Calculated properties

BaCu$_3$Ge$_2$ (C2/m, No. 12) | DFT (r2SCAN) | density of states at the Fermi level: 0.38 per eV per atom
BaSc2Sb2 (I4/mmm) | r2SCAN+rVV10 | density of states at the Fermi level: 0.53 per eV per atom
L12 LuGa$_3$ | DFT (r2SCAN) | density of states at the Fermi level: 0.41 per eV per atom
Nd$_2$Te$_5$ (Cmcm, No. 63) | r2SCAN+rVV10 | density of states at the Fermi level: 0.16 per eV per atom
Er5Bi3 (Pnma) | r2SCAN+rVV10 | density of states at the Fermi level: 0.63 per eV per atom
AuGe4Te5 (I4/mmm) | r2SCAN+rVV10 | density of states at the Fermi level: 0.23 per eV per atom
CaZnGa6 (P4/mmm) | DFT (r2SCAN) | density of states at the Fermi level: 0.22 per eV per atom
Mg$_4$Ir$_2$In$_5$ (P2/m, No. 10) | DFT (r2SCAN) | density of states at the Fermi level: 0.38 per eV per atom